DFT results

anatase-structured TiO2–SiO2 ordered as a (001) superlattice (5/1 cation-plane stacking, zero stress, I-4m2, ideal anatase axes a ≤ b) was studied in DFT-PBEsol (remark: the same calculation in r2SCAN+rVV10 missed its lab check; functionals give different space groups), where its soft phonon frequency for polarization along a equals 257 1/cm, its soft-mode frequency along the b axis equals 257 1/cm, its frequency of the c-polarised soft phonon equals 387 1/cm, its relative contribution of the soft mode to the lattice dielectric constant along a equals 0.41, its Δε_soft/ε_ion along b equals 0.41 and its c-axis soft-mode contribution normalized to the c-axis ionic dielectric constant equals 0.91. BaTiO3 perovskite (1 W_Ti + 1 Ba vacancy per 8 f.u.) (zero-stress geometry in R3m, lowest-energy atomic arrangement found, axes chosen so that apc ≤ bpc ≤ cpc) was studied in r²SCAN+rVV10 (remark: this method missed its lab check; the cell is polar, so this may be a frozen ferroelectric's response), where its soft phonon frequency for polarization along a equals 60 1/cm, its soft-mode frequency along the b axis equals 60 1/cm, its frequency of the c-polarised soft phonon equals 60 1/cm, its relative contribution of the soft mode to the lattice dielectric constant along a equals 0.22, its Δε_soft/ε_ion along b equals 0.22 and its c-axis soft-mode contribution normalized to the c-axis ionic dielectric constant equals 0.22. Within DFT (LDA), a (001) rs-MgO/rs-ZnO SL (alternating 2 and 1 cation layers, zero stress, space group I4/mmm, pseudocubic axes with a ≤ b) (remark: the same calculation in r2SCAN+rVV10 missed its lab check) is found to have a soft phonon frequency for polarization along a of 339 1/cm, a soft-mode frequency along the b axis of 339 1/cm, a frequency of the c-polarised soft phonon of 259 1/cm, a relative contribution of the soft mode to the lattice dielectric constant along a of 0.64, a Δε_soft/ε_ion along b of 0.64 and a c-axis soft-mode contribution normalized to the c-axis ionic dielectric constant of 0.37. Within DFT-PBEsol, a rutile cell of 16 TiO2 formula units in which 3 P and 1 Li occupy Ti sites (lowest-energy arrangement identified, zero stress, space group P1, ideal rutile cell setting with a ≤ b) (remark: the same calculation in r2SCAN+rVV10 missed its lab check; the rutile cell can't hold a distortion that may lower it; the cell is polar, so this may be a frozen ferroelectric's response; undoped rutile TiO2 comes out much too soft) is found to have a soft phonon frequency for polarization along a of 221 1/cm, a soft-mode frequency along the b axis of 82 1/cm, a frequency of the c-polarised soft phonon of 275 1/cm, a relative contribution of the soft mode to the lattice dielectric constant along a of 0.10, a Δε_soft/ε_ion along b of 0.13 and a c-axis soft-mode contribution normalized to the c-axis ionic dielectric constant of 0.09. potassium- and Ta-codoped perovskite BaTiO3 (2 K for Ba, 2 Ta for Ti, 8 f.u.) (unstressed Cm phase, single quasi-random configuration, pseudocubic frame with a ≤ b ≤ c) was studied in DFT (LDA) (remark: the same calculation in r2SCAN+rVV10 missed its lab check; the cell is polar, so this may be a frozen ferroelectric's response), where its soft phonon frequency for polarization along a equals 160 1/cm, its soft-mode frequency along the b axis equals 160 1/cm, its frequency of the c-polarised soft phonon equals 169 1/cm, its relative contribution of the soft mode to the lattice dielectric constant along a equals 0.10, its Δε_soft/ε_ion along b equals 0.10 and its c-axis soft-mode contribution normalized to the c-axis ionic dielectric constant equals 0.46. Within r²SCAN+rVV10, SrZrO3 perovskite (1 Sr_Zr + 1 O vacancy per 8 f.u.) (lowest-energy config. found, stress = 0, SG P1, pseudocubic a ≤ b ≤ c) (remark: this method missed its lab check; the cell is polar, so this may be a frozen ferroelectric's response) is found to have a soft phonon frequency for polarization along a of 69 1/cm, a soft-mode frequency along the b axis of 196 1/cm, a frequency of the c-polarised soft phonon of 211 1/cm, a relative contribution of the soft mode to the lattice dielectric constant along a of 0.08, a Δε_soft/ε_ion along b of 0.11 and a c-axis soft-mode contribution normalized to the c-axis ionic dielectric constant of 0.09. Within DFT-PBEsol, rock-salt MgO with 1 Li on Mg sites and 1 F on O sites in a 16-formula-unit supercell (zero-stress geometry in I4mm, lowest-energy atomic arrangement found, axes chosen so that apc ≤ bpc ≤ cpc) (remark: the same calculation in r2SCAN+rVV10 missed its lab check) is found to have a soft phonon frequency for polarization along a of 401 1/cm, a soft-mode frequency along the b axis of 364 1/cm, a frequency of the c-polarised soft phonon of 364 1/cm, a relative contribution of the soft mode to the lattice dielectric constant along a of 0.63, a Δε_soft/ε_ion along b of 0.11 and a c-axis soft-mode contribution normalized to the c-axis ionic dielectric constant of 0.11. perovskite KTaO3 with 2 Na for K in 8 formula units (one quasi-random cell, stress-free, space group P4/mmm, pseudocubic axes a ≤ b ≤ c) was studied in DFT (LDA) (remark: the same calculation in r2SCAN+rVV10 missed its lab check; the soft mode is very sensitive to the pseudopotentials), where its soft phonon frequency for polarization along a equals 67 1/cm, its soft-mode frequency along the b axis equals 67 1/cm, its frequency of the c-polarised soft phonon equals 52 1/cm, its relative contribution of the soft mode to the lattice dielectric constant along a equals 0.79, its Δε_soft/ε_ion along b equals 0.79 and its c-axis soft-mode contribution normalized to the c-axis ionic dielectric constant equals 0.78. rutile TiO2 with 1 Sc for Ti and 1 P for Ti in 16 formula units (lowest arrangement found, stress-free, space group Fmmm, the ideal rutile cell's axes a ≤ b) was studied in DFT (LDA) (remark: the same calculation in r2SCAN+rVV10 missed its lab check; functionals disagree on whether it's polar; undoped rutile TiO2 comes out much too soft), where its soft phonon frequency for polarization along a equals 44 1/cm, its soft-mode frequency along the b axis equals 44 1/cm, its frequency of the c-polarised soft phonon equals 48 1/cm, its relative contribution of the soft mode to the lattice dielectric constant along a equals 0.49, its Δε_soft/ε_ion along b equals 0.49 and its c-axis soft-mode contribution normalized to the c-axis ionic dielectric constant equals 0.61. Within DFT (LDA), a (101)-oriented TiO2/GeO2 superlattice in the rutile structure (2/2 cation-layer period, stress-free, P21/c symmetry, axes of the parent rutile cell) (remark: the same calculation in r2SCAN+rVV10 missed its lab check; undoped rutile TiO2 comes out much too soft) is found to have a soft phonon frequency for polarization along a of 265 1/cm, a soft-mode frequency along the b axis of 149 1/cm, a frequency of the c-polarised soft phonon of 401 1/cm, a relative contribution of the soft mode to the lattice dielectric constant along a of 0.35, a Δε_soft/ε_ion along b of 0.14 and a c-axis soft-mode contribution normalized to the c-axis ionic dielectric constant of 0.63. a (001) superlattice of anatase TiO2 and SiO2 (2 and 1 cation planes in turn, stress-free, space group C2/c, the ideal anatase cell's axes a ≤ b) was studied in r²SCAN+rVV10 (remark: this method missed its lab check), where its soft phonon frequency for polarization along a equals 388 1/cm, its soft-mode frequency along the b axis equals 388 1/cm, its frequency of the c-polarised soft phonon equals 467 1/cm, its relative contribution of the soft mode to the lattice dielectric constant along a equals 0.17, its Δε_soft/ε_ion along b equals 0.17 and its c-axis soft-mode contribution normalized to the c-axis ionic dielectric constant equals 0.76. Within DFT (LDA), Zn-doped rutile TiO2 (1 Zn on Ti sites and 1 on interstitial sites per 8 f.u.) (lowest-energy config. found, stress = 0, SG Cm, ideal rutile axes, a ≤ b) (remark: the same calculation in r2SCAN+rVV10 missed its lab check; functionals give different forms of the rutile cell; functionals disagree on whether it's polar; the relaxation didn't fully converge; undoped rutile TiO2 comes out much too soft) is found to have a soft phonon frequency for polarization along a of 64 1/cm, a soft-mode frequency along the b axis of 155 1/cm, a frequency of the c-polarised soft phonon of 69 1/cm, a relative contribution of the soft mode to the lattice dielectric constant along a of 0.43, a Δε_soft/ε_ion along b of 0.37 and a c-axis soft-mode contribution normalized to the c-axis ionic dielectric constant of 0.22. Within DFT-PBEsol, the layered Ruddlesden-Popper perovskite Sr4Zr3O10 ((001) thin film, 0% in-plane biaxial strain, P21/c, ideal Ruddlesden-Popper setting with a ≤ b) (remark: the same calculation in r2SCAN+rVV10 missed its lab check; the Ruddlesden-Popper cell can't hold tilts that may lower it; r2SCAN+rVV10 missed a lab check of how strain shifts anatase's soft mode) is found to have a soft phonon frequency for polarization along a of 119 1/cm, a soft-mode frequency along the b axis of 119 1/cm, a frequency of the c-polarised soft phonon of 148 1/cm, a relative contribution of the soft mode to the lattice dielectric constant along a of 0.13, a Δε_soft/ε_ion along b of 0.13 and a c-axis soft-mode contribution normalized to the c-axis ionic dielectric constant of 0.21. Within DFT (LDA), rutile TiO2 with 2 La for Ti and 1 W for Ti in 16 formula units (lowest arrangement found, stress-free, space group P1, the ideal rutile cell's axes a ≤ b) (remark: the same calculation in r2SCAN+rVV10 missed its lab check; the rutile cell is partly reconstructed; the rutile cell can't hold a distortion that may lower it; the cell is polar, so this may be a frozen ferroelectric's response; undoped rutile TiO2 comes out much too soft) is found to have a soft phonon frequency for polarization along a of 44 1/cm, a soft-mode frequency along the b axis of 222 1/cm, a frequency of the c-polarised soft phonon of 188 1/cm, a relative contribution of the soft mode to the lattice dielectric constant along a of 0.09, a Δε_soft/ε_ion along b of 0.21 and a c-axis soft-mode contribution normalized to the c-axis ionic dielectric constant of 0.11. Within r²SCAN+rVV10, Sn-doped SrZrO3 perovskite (6 Sn replacing Zr per 8 f.u.) (unstressed P21/m structure, one quasi-random configuration, a ≤ b ≤ c in pseudocubic notation) (remark: this method missed its lab check) is found to have a soft phonon frequency for polarization along a of 147 1/cm, a soft-mode frequency along the b axis of 147 1/cm, a frequency of the c-polarised soft phonon of 124 1/cm, a relative contribution of the soft mode to the lattice dielectric constant along a of 0.20, a Δε_soft/ε_ion along b of 0.14 and a c-axis soft-mode contribution normalized to the c-axis ionic dielectric constant of 0.10. potassium- and Nb-codoped perovskite CaTiO3 (1 K for Ca, 1 Nb for Ti, 8 f.u.) (single stress-free SQS cell, P1, axes apc ≤ bpc ≤ cpc) was studied in DFT (LDA) (remark: the same calculation in r2SCAN+rVV10 missed its lab check; the perovskite cell's tilts and polarity may come from its cation order; the cell is polar, so this may be a frozen ferroelectric's response), where its soft phonon frequency for polarization along a equals 100 1/cm, its soft-mode frequency along the b axis equals 42 1/cm, its frequency of the c-polarised soft phonon equals 124 1/cm, its relative contribution of the soft mode to the lattice dielectric constant along a equals 0.39, its Δε_soft/ε_ion along b equals 0.77 and its c-axis soft-mode contribution normalized to the c-axis ionic dielectric constant equals 0.09. Within r²SCAN+rVV10, an anatase cell of 16 TiO2 units with erbium replacing 1 of the titanium atoms and 1 H in the interstices (lowest-energy config. found, stress = 0, SG Pm, ideal anatase axes a ≤ b) (remark: this method missed its lab check) is found to have a soft phonon frequency for polarization along a of 245 1/cm, a soft-mode frequency along the b axis of 235 1/cm, a frequency of the c-polarised soft phonon of 323 1/cm, a relative contribution of the soft mode to the lattice dielectric constant along a of 0.52, a Δε_soft/ε_ion along b of 0.11 and a c-axis soft-mode contribution normalized to the c-axis ionic dielectric constant of 0.18. MgO (rock salt) with 2 of Mg substituted by Hf plus 2 Mg-site vacancies in 16 formula units (zero-stress geometry in C2/m, lowest-energy atomic arrangement found, axes chosen so that apc ≤ bpc ≤ cpc) was studied in DFT (LDA) (remark: the same calculation in r2SCAN+rVV10 missed its lab check), where its soft phonon frequency for polarization along a equals 383 1/cm, its soft-mode frequency along the b axis equals 239 1/cm, its frequency of the c-polarised soft phonon equals 239 1/cm, its relative contribution of the soft mode to the lattice dielectric constant along a equals 0.22, its Δε_soft/ε_ion along b equals 0.19 and its c-axis soft-mode contribution normalized to the c-axis ionic dielectric constant equals 0.19. Within DFT (LDA), a rutile cell of 16 TiO2 formula units in which 1 Sc and 1 V occupy Ti sites (lowest-energy config. found, stress = 0, SG Cm, ideal rutile axes, a ≤ b) (remark: the same calculation in r2SCAN+rVV10 missed its lab check; the cell is polar, so this may be a frozen ferroelectric's response; undoped rutile TiO2 comes out much too soft) is found to have a soft phonon frequency for polarization along a of 70 1/cm, a soft-mode frequency along the b axis of 70 1/cm, a frequency of the c-polarised soft phonon of 93 1/cm, a relative contribution of the soft mode to the lattice dielectric constant along a of 0.17, a Δε_soft/ε_ion along b of 0.17 and a c-axis soft-mode contribution normalized to the c-axis ionic dielectric constant of 0.17. Ruddlesden-Popper Sr4Ti3O10 with 1 La for Sr and 1 Na for Sr in 2 formula units (lowest arrangement found, stress-free, space group P1, the ideal Ruddlesden-Popper cell's axes a ≤ b) was studied in DFT (LDA) (remark: the same calculation in r2SCAN+rVV10 missed its lab check; the Ruddlesden-Popper cell can't hold tilts that may lower it; the cell is polar, so this may be a frozen ferroelectric's response), where its soft phonon frequency for polarization along a equals 111 1/cm, its soft-mode frequency along the b axis equals 108 1/cm, its frequency of the c-polarised soft phonon equals 351 1/cm, its relative contribution of the soft mode to the lattice dielectric constant along a equals 0.15, its Δε_soft/ε_ion along b equals 0.16 and its c-axis soft-mode contribution normalized to the c-axis ionic dielectric constant equals 0.38.